DFT results

compound & space group & case & functional & remark & theoretical E$_{g}$^dir [eV] \\
\hline
Ge$_{3}$S$_{5}$Te & P31m, no. 157 & - & mTASK & - & 1.211 \\
CSbO$_{3}$ & R$\bar{3}$m, no. 166 & lattice fixed to that of CBiO$_{3}$ & Hartree-Fock & - & 8.726 \\
ZrPt$_{2}$S$_{3}$Se$_{3}$ & P3m1, no. 156 & - & rVV10 & doubtful: the gap is so narrow that the bands may be crossed or inverted & 0.749 \\
KLi$_{2}$SbS$_{4}$ & I$\bar{4}$2m, no. 121 & [110], [001] shear strain component = +3% & r2SCAN & - & 2.553 \\